Task: estimate the HSE06+D3 result for triclinic C₆H₅BrN₂ (P1̄).
Answer: theoretical lowest direct band-gap energy E_dir 3.036 eV

Q: What does MS-PBEl give for TaPd (P4/nmm) (+2% uniaxial strain along [100], other dimensions held)?
A: The electronic DOS in a window of about ±0.2 eV centered on the Fermi energy is 0.518 states/eV per atom, the mean carrier speed at the Fermi energy is 4.664 10⁵ m/s, the energy difference ΔE with respect to the unstrained lattice is 5.499 meV per atom and the applied uniaxial stress (σ > 0 for tension) is 5.394 GPa.

Q: What does DD-r2SCANH give for rhombohedral KFeF₆ (R3̄)?
A: The magnetic moment per atom is 0.4 μB/atom.

Task: estimate the r2SCAN result for tetragonal Ni₆CuAgGa₄ (I4/mmm).
Answer: unit-cell parameter a 4.017 Å, c 17.95 Å, ρ 9.202 g/cm³, ⟨d_NN⟩ 2.462 Å, shortest Ag–X distance (X in the first shell) 2.598 Å and d_max from Ag to its first coordination shell 3.012 Å

Task: estimate the TASK result for tetragonal LiNaAl₂Se₄ (I4̄2m).
Answer: effective mass of electrons 0.30 m_0

Q: What does N12 give for monoclinic PtPd₃Ni₄ (Cm) (non-spin-polarized) (remark: doubtful: it includes the strain energy of another functional's geometry)?
A: The energy with respect to the ferromagnetically initialized state is 57.13 meV per Ni atom.

Q: What does PBEsol give for tetragonal VCu₇Ge₂ (I4/mmm)?
A: The electronic DOS in a window of about ±0.2 eV centered on the Fermi energy is 0.595 states/eV per atom, the spin polarization near the Fermi level is 22.84 % and the max. atomic spin moment m_s is 1.958 μB.

Task: estimate the HSE06+D3(BJ) result for triclinic C₁₂H₁₂Br₂Cl₂AgN₂ (P1̄).
Answer: electronic DOS in a window of about ±0.4 eV centered on the Fermi energy 0.091 states/eV per atom

Q: What does PBEsol+D3 give for tetragonal Al₄GaSb₅ (I4̄)?
A: The hole effective mass m_h* harmonically averaged over directions is 0.155 m_0.

Q: What does r2SCAN give for monoclinic TaNbO₅ (Pm) (under biaxial strain of +2.4% in the (001) plane, other dimensions fixed) (remark: doubtful)?
A: The effective mass of electrons is 0.51 m_0.

Task: estimate the MACE-MPA-0 (machine-learned potential) result for cubic MgScIr₄ (F4̄3m).
Answer: polycrystalline shear modulus in the Voigt-Reuss-Hill approximation 66.81 GPa, Young's modulus (Voigt–Reuss–Hill average) 180.4 GPa, elastic stiffness constant C11 271.8 GPa, elastic stiffness constant C12 165.1 GPa, elastic stiffness constant C44 77.66 GPa and Poisson's ratio from the Hill-averaged bulk and shear moduli 0.350

Task: estimate the SevenNet-l3i5 (machine-learned potential) result for tetragonal HfV₃ (P4/nmm).
Answer: E_f 0.0 eV per atom

Task: estimate the r2SCAN result for rhombohedral In₅As₂Sb₃ (R3m).
Answer: E_f -0.3 eV per atom

Task: estimate the r2SCAN result for orthorhombic Ba₂ZnCd (Imm2) (remark: doubtful).
Answer: electronic DOS in a window of about ±0.2 eV centered on the Fermi energy 0.910 states/eV per atom

Task: estimate the AM05 result for rhombohedral Mg₃In₂O₆ (R3m).
Answer: effective mass of electrons 0.30 m_0

Task: estimate the HSE06 result for orthorhombic PbHgSe₂ (Pmc2₁).
Answer: theoretical band gap E_g 1.6 eV